First-principles data

We ran DFT (r2SCAN) on Si-site Mo at the commensurate tetragonal MoSi2(110)/TiN(111) heterointerface, Ti-terminated on the TiN side (0.71 nm² per antisite atom, 4:9 surface unit cells, rotation angle 0.1°, misfit strains of 0.9% and 0.6% taken up by TiN) (remark: not checked against measurements; an idealized interface, with no sites tried inside the TiN; the conductor would break within itself first) and found that its free-surface segregation energy from a substitutional site in bulk MoSi2 (negative if bound) (antisite atom on the TiN fracture surface) is -0.50 eV.
We ran DFT (r2SCAN) on Al substituting for Mo at the tetragonal MoSi2(110)/Ta-terminated WC-type TaN(0001) coincidence interface (areal solute density 1/0.71 nm⁻², commensurate 4:9 surface cells, θ = 0.1°, ε(TaN) = 2.8%, 2.5%) (remark: not checked against measurements; an idealized interface, with no sites tried inside the TaN; the host has moments that may be an artifact; the conductor would break within itself first) and found that its free-surface segregation energy from a substitutional site in bulk MoSi2 (negative if bound) (solute on the TaN fracture surface) is -2.74 eV.